* Ra2SrTeO6 (Fm-3m): r2SCAN electric field gradient V_zz at Ra 0.00 ×10²¹ V/m², electric field gradient V_zz at Sr 0.00 ×10²¹ V/m², electric field gradient V_zz at Te 0.00 ×10²¹ V/m², electric field gradient V_zz at O 9.53 ×10²¹ V/m², asymmetry parameter of the electric field gradient at O 0.00, O quadrupolar coupling constant C_Q (absolute value) 5.90 MHz
* BaLaCl5 (C2/c): r²SCAN+rVV10 electric field gradient V_zz at Ba 4.69 ×10²¹ V/m², asymmetry parameter of the electric field gradient at Ba 0.14, Ba quadrupolar coupling constant C_Q (absolute value) 26.8 MHz, highest pure quadrupole resonance frequency of barium 13.4 MHz, electric field gradient V_zz at La 7.95 ×10²¹ V/m², asymmetry parameter of the electric field gradient at La 0.44
* BaMg4Zn4 (P4_2/nmc): r2SCAN electric field gradient V_zz at Ba -1.58 ×10²¹ V/m², asymmetry parameter of the electric field gradient at Ba 0.00, Ba quadrupolar coupling constant C_Q (absolute value) 9.01 MHz, highest pure quadrupole resonance frequency of barium 4.51 MHz, electric field gradient V_zz at Mg -0.46 ×10²¹ V/m², asymmetry parameter of the electric field gradient at Mg 0.75
* Cs5BiMo4O16 (C2/c): r2SCAN electric field gradient V_zz at Bi -22.1 ×10²¹ V/m², asymmetry parameter of the electric field gradient at Bi 0.30, Bi quadrupolar coupling constant C_Q (absolute value) 225 MHz, highest pure quadrupole resonance frequency of bismuth 37.3 MHz
* ThMgSn (I4/mmm): r2SCAN electric field gradient V_zz at Th 13.9 ×10²¹ V/m², asymmetry parameter of the electric field gradient at Th 0.00, Th quadrupolar coupling constant C_Q (absolute value) 1043 MHz, highest pure quadrupole resonance frequency of thorium 313 MHz, electric field gradient V_zz at Mg 0.55 ×10²¹ V/m², asymmetry parameter of the electric field gradient at Mg 0.16
* Hf2FeRu (P4/mmm): r2SCAN electric field gradient V_zz at Hf 0.85 ×10²¹ V/m², asymmetry parameter of the electric field gradient at Hf 0.00, Hf quadrupolar coupling constant C_Q (absolute value) 69.0 MHz, highest pure quadrupole resonance frequency of hafnium 14.8 MHz, electric field gradient V_zz at Fe 0.38 ×10²¹ V/m², asymmetry parameter of the electric field gradient at Fe 0.00
* Er2FeC4 (Ibam): r2SCAN electric field gradient V_zz at Fe -7.77 ×10²¹ V/m², asymmetry parameter of the electric field gradient at Fe 0.38
* Na2AgMgF6 (P2_1/c): r2SCAN electric field gradient V_zz at Mg -1.53 ×10²¹ V/m², asymmetry parameter of the electric field gradient at Mg 0.27, Mg quadrupolar coupling constant C_Q (absolute value) 7.35 MHz, highest pure quadrupole resonance frequency of magnesium 2.17 MHz